{"compound": "rhombohedral FeCo4(0001) surface", "space_group": "R-3m, No. 166", "system": "8.0 Å thick film", "method": "GGA-PBEsol", "calculated band gap [eV]": 0.0}
{"compound": "tetragonal ordered Ge0.75Si0.25(110) surface", "space_group": "I-42d, No. 122", "system": "slab thickness 15.9 Å, H-passivated", "method": "HISS", "ionization potential [eV]": 4.9}
{"compound": "Ga2AsBi", "space_group": "I-42d", "system": "(110) surface, 6.4 Å film", "method": "SevenNet-l3i5 (machine-learned potential)", "surface energy [J/m2]": 0.4}
{"compound": "rhombohedral NbSn2S6", "space_group": "R-3, No. 148", "system": "sheet, 2 layers thick", "method": "r2SCAN+D3(BJ)", "remark": "doubtful: the cells may differ in a second way, such as a distortion that only some of them made, so their differences needn't come from the stated change", "work function [eV]": 6.0}